Computed values

the Rb + Sn system (two neutral atoms in free space) (lowest electronic state found, positive when Sn carries the partial positive charge) was studied in scalar-relativistic r2SCAN, where its dipole moment (0.3 Å apart) equals -2.23 D, its dipole moment (0.35 Å apart) equals -4.12 D, its dipole moment (0.4 Å apart) equals 2.50 D, its dipole moment (0.45 Å apart) equals -1.36 D, its dipole moment (0.5 Å apart) equals -1.02 D and its dipole moment (0.6 Å apart) equals -2.31 D.
the Co + Rb system (two neutral atoms in free space) (lowest electronic state found, positive when Rb carries the partial positive charge) was studied in scalar-relativistic r2SCAN, where its dipole moment (0.6 Å apart) equals -0.25 D, its dipole moment (0.7 Å apart) equals 1.72 D, its dipole moment (0.8 Å apart) equals 2.19 D, its dipole moment (0.9 Å apart) equals 0.47 D, its dipole moment (1 Å apart) equals -0.59 D and its dipole moment (1.1 Å apart) equals -0.89 D.
Within scalar-relativistic r2SCAN, the Se + Cd system (two neutral atoms in free space) (lowest electronic state found, positive when Cd carries the partial positive charge) is found to have a dipole moment (1.3 Å apart) of 1.62 D, a dipole moment (1.4 Å apart) of 2.12 D, a dipole moment (1.5 Å apart) of 2.60 D, a dipole moment (1.6 Å apart) of 3.07 D, a dipole moment (1.8 Å apart) of 3.93 D and a dipole moment (2 Å apart) of 4.67 D.
gaseous Nb(CH3O)F4 was studied in ωB97X-D3(BJ), where its dipole moment equals 3.66 D.
Within scalar-relativistic r2SCAN, the Mg + V system (two neutral atoms in free space) (lowest electronic state found, positive when V carries the partial positive charge) is found to have a dipole moment (0.15 Å apart) of -0.98 D, a dipole moment (0.2 Å apart) of -0.41 D, a dipole moment (0.25 Å apart) of -0.06 D, a dipole moment (0.3 Å apart) of -0.09 D, a dipole moment (0.35 Å apart) of 3.36 D and a dipole moment (0.4 Å apart) of 3.84 D.
gaseous CdBr (name: cadmium monobromide) was studied in ωB97M-V without VV10//ωB97X-D3(BJ), where its dipole moment equals 3.35 D.
gaseous SnCl3(NMe2) (name: trichloro(dimethylamido)tin) was studied in ωB97M-V without VV10//ωB97X-D3(BJ), where its dipole moment equals 2.72 D.
the Be + Cd system (two neutral atoms in free space) (lowest electronic state found, positive when Cd carries the partial positive charge) was studied in scalar-relativistic r2SCAN, where its dipole moment (1.5 Å apart) equals 0.87 D, its dipole moment (1.6 Å apart) equals 0.92 D, its dipole moment (1.8 Å apart) equals 1.00 D, its dipole moment (2 Å apart) equals 0.47 D, its dipole moment (2.2 Å apart) equals 0.44 D and its dipole moment (2.4 Å apart) equals 0.45 D.